The (10-10) face of Hf3Ir2RhAl3 (P-62m) (t_film = 18.6 Å) was studied in LDA, where its vacuum work function equals 3.99 eV.
Within LDA, a sheet of HfNb2Te6 (C2/m) (1-layer-thick film) is found to have a vacuum work function of 5.01 eV.
The (11-20) face of Mg4RhAu2Ag (R-3m) (t_film = 6.8 Å) was studied in r²SCAN, where its vacuum work function equals 4.14 eV.
Within GGA-PBEsol, a (110) film of Ti2MoAl (≈14 Å thick, Ti → Ta substitution at the outermost Ti sites) is found to have a vacuum work function of 4.98 eV.